Hf2TiO6 (space group P42/mnm), (110) surface by DFT-r2SCAN -> ionization energy 7.75 eV
ordered GeSe0.875S0.125 (space group P-1), (001)-oriented surface by r²SCAN+rVV10 -> ionization energy 5.04 eV